[WC] In₂Al₅As₅Sb₂ (Cm): calculated widest DOS gap near the Fermi level EF = 0.432 eV, calculated energy gap between occupied and unoccupied states = 0.432 eV
[HSE06 hybrid DFT] sphalerite-type cadmium selenide, In_{Cd} center, substitution level 1/16: calculated widest DOS gap near the Fermi level EF = 1.118 eV, maximum site-projected spin moment = 0.065 Bohr magnetons [experimental value: undoped CdSe (sphalerite, F-43m): band gap 1.7 eV (300 K, direct)]